First-principles data

Ca₃WO₆(001) [P2₁/c] with a Ru₂Si(001) [Pnma] overlayer, fit 2
functional: r2SCAN+rVV10
remark: this method failed a lab check: work of separation
work of separation (WoS): 1.49 J/m²